Simulation summary

When a 2D sheet of NiO3P (constrained to the TiPO3 lattice) is calculated with DFT (r2SCAN), the valence band maximum below the vacuum level is 7.67 eV.